Simulation summary

Within DD-PBE0, an O vacancy in amorphous In-Sn-Zn oxide (In:Sn:Zn = 4:1:1) (remark: a learned potential made the glass; not checked against measurements; some of its traps are shallow in r2SCAN, and may ionise in a larger cell; leaves out sites that trap nothing; at some sites another trap is over 1 eV lower) is found to have a standard deviation of the (+2/0) charge transition level over sites of 0.43 eV, a spread (1σ) of the +2/0 defect transition level over sites, once any downhill hop has occurred in each charge state of 0.38 eV and a standard deviation across sites of the ε(+2/0) level, with the +2 and 0 states at the same site of 0.32 eV. vacancy-compensated, anion-doped Pca2₁ ZrO2 with N on 3.12% of anion sites and 1.56% of O sites empty ((111) film at +2% biaxial strain, Zr32O61N2 cell, lowest unconstrained path found for polarization reversal in 32 formula units) was studied in HSE06 on r2SCAN+rVV10 geometries (remark: not checked against measurements; its saddle is one of uniform reversal), where its polarization switching barrier equals 17.8 meV per formula unit.